Computed values

## the aqueous reaction Si(NH2)3(CH2SiH3) + H2O → SiH3(CH3) + Si(OH)(NH2)3, undissociated molecules at 1 mol/L in pure water, no explicit solvent
ωB97M-V/C-PCM//B3LYP-D4 results
remark: checked against only a few measurements
Gibbs energy of reaction at 25 °C: -106.7 kJ/mol

## gaseous HfCp(NMe2)3, name: (cyclopentadienyl)tris(dimethylamido)hafnium
ωB97X-D3(BJ) results
shortest Hf-C distance (center to ligand): 2.514 Å
longest Hf-C distance (center to ligand): 2.556 Å
shortest Hf-N distance (center to ligand): 2.050 Å
longest Hf-N distance (center to ligand): 2.061 Å
smallest Cp-Hf-N angle: 111 degrees
largest Cp-Hf-N angle: 117 degrees

## (110) 180° DW in polar Pca21-phase Hf0.5Zr0.5O2, with the tetragonal pattern reversed and the polar layers shifted by half a cell, cations ordered in planes that alternate along c
r²SCAN results
remark: not checked against measurements
wall energy: 746 mJ/m²
barrier for the whole wall to move one step (with oxygen staying in its cation tetrahedron): 147.1 mJ/m²
change in polarization across the wall (with oxygen staying in its cation tetrahedron): 103.7 μC/cm²

## MoOCl adsorbed on Si-terminated Mo3Si(110)
optB88-vdW//rev-vdW-DF2 results
remark: the same calculation in rev-vdW-DF2 missed its lab check on binding energies
harmonic free energy of adsorption at 10 Pa (200 °C): -3.64 eV
harmonic free energy of adsorption at 10 Pa (300 °C): -3.35 eV
harmonic free energy of adsorption at 10 Pa (400 °C): -3.07 eV

## (CH3)3CNH2 adsorbed on Ru(0001) precovered with 2.5 acac per nm², 1.59 nm² cell, acac: acetylacetonate
rev-vdW-DF2 results
net Bader charge on the adsorbate: 0.15 e
work function change on adsorption: -0.28 eV
highest harmonic wavenumber of the adsorbate: 3376 cm-1

## fluorosilicate glass (SiOF) with 7% F (modelled as Si36F8O68), reaction Si-F + HF → Si-F + HF of one molecule with one Si-F bond, at one 1.59 Å bond picked for a low product, with the attacked Si bonded to 1 F and 3 O, and the leaving F to 1 Si
PBE0-D3(BJ) on r²SCAN+rVV10 geometries results
remark: barely checked against measurements; the glass is a bond-switching model; probably about 0.2 eV too low, to judge by coupled cluster on molecules
transition-state energy (relative to the free gas and the empty glass): 1.36 eV
activation barrier (from the molecule's lowest state beside the bond): 1.69 eV

## otherwise H-terminated GaN(0001) with one Mg atom substituted at the nearest equivalent top-layer site not bonded to the reaction site, reaction NH2* + H* → NH3(g) (recombinative desorption) at two neighbouring top atoms (Ga-NH2 and Ga-H), H coverage of 3/4 monolayer, surface supercell of 1.05 nm²
HSE06-D3(BJ)//r²SCAN+rVV10 results
remark: not checked against measurements; its electronic state is in doubt; the surface rearranged as it relaxed
reaction energy (to the separated products): -0.23 eV
reaction energy (to the adsorbed products, before desorption): -1.70 eV

## SrAg2Si2 in I4/mmm
PBEsol + Boltzmann transport results
remark: the same calculation in r2SCAN missed its lab check
phonon-limited resistivity at 373 K (along a): 14.1 μΩ cm
phonon-limited resistivity at 373 K (along c): 9.30 μΩ cm
phonon-limited resistivity at 373 K (averaged over directions): 12.0 μΩ cm

## 4H-SiC in P63mc, Se on Si's site next to a vacancy of Si, in the lowest form on its migration path
r²SCAN results
remark: a rival form or path lies close; not checked against measurements
relaxation volume (charge -2, Fermi level at the valence band top): 1.5 Å³
relaxation volume (charge -2, Fermi level at the conduction band bottom): 0.8 Å³

## Mo((CH3)3CN)2(N(CH3)2)2(NH) adsorbed on Mo/N-terminated β-Mo2N(001)
rev-vdW-DF2 results
shortest bond from adsorbate Mo to surface N: 2.39 Å
shortest bond from adsorbate Mo to surface Mo: 3.28 Å
shortest bond from adsorbate N to surface Mo: 1.97 Å
longest C-C bond length within the adsorbate: 1.55 Å
longest Mo-N bond length within the adsorbate: 2.23 Å
longest C-N bond length within the adsorbate: 1.50 Å

## Al3Zr in I4/mmm, Co_Al center, 4d Wyckoff site of Al, ZrAl3 structure type, Pearson symbol tI16
RPBE results
remark: it's magnetic in only some functionals
local magnetic moment of the Co defect atom along the cell's: 1.05 μB

## Si on the Al site at the (112)[1-10] symmetric tilt grain boundary in θ-CuAl2, solute at the Al site with the most free volume, 1 atom per 0.83 nm²
r²SCAN results
remark: not checked against measurements
segregation energy from a substitutional site in bulk CuAl2 (negative if bound): 0.18 eV

## α-quartz SiO2(0001) with a geminal silanol density of 9.7 nm⁻², etch step (*O)2SiF2 + H2S(g) → (*O)SiF2(SH) + *OH (H2S breaking the Si-O back bond), supercell cross-section 1.44 nm²
transition-state theory on rev-vdW-DF2//r²SCAN+rVV10 results
remark: r2SCAN+rVV10 missed its lab check on barriers; a higher saddle may lie on the way
log10 of the rate of crossing the barrier in s⁻¹ (from the gas at 1 Torr, per free site, 25 °C): -23.0
log10 of the rate of crossing the barrier in s⁻¹ (from the gas at 1 Torr, per free site, 250 °C): -12.6
log10 of the rate of crossing the barrier in s⁻¹ (from the gas at 1 Torr, per free site, 600 °C): -6.8
log10 of the rate constant of crossing the barrier in s⁻¹ (from the adsorbed state, 25 °C): -20.2
log10 of the rate constant of crossing the barrier in s⁻¹ (from the adsorbed state, 250 °C): -6.7
log10 of the rate constant of crossing the barrier in s⁻¹ (from the adsorbed state, 600 °C): 0.5

## o-HfO2 in Pca2_1, Va_Hf–H_i pair, charge -3, C1 symmetry, local vibrational mode: the 2nd highest of 2, a bend or wag of H across its bond to O
HSE06 at r²SCAN's lattice results
harmonic wavenumber: 882 cm-1

## free-standing (112) slab of tetragonal (P42/nmc) ZrO2 with 8 cation layers, Miller indices referred to a 3.6 × 3.6 × 5.2 Å cell, clean surface
PBEsol on r²SCAN+rVV10 geometries results
remark: not checked against measurements
energy of the crystal that it was cut from relative to the bulk monoclinic (P21/c) phase: 78.7 meV per cation

## Mo((CH3)3CN)2(N(CH3)2)2 adsorbed on Mo(321) precovered with 5.4 Al per nm², cell cross-section 1.67 nm^2
rev-vdW-DF2 results
remark: this method missed its lab check on clean surfaces; an adsorbed state may be short-lived
change in adsorption energy from the clean surface (positive if weaker): 1.64 eV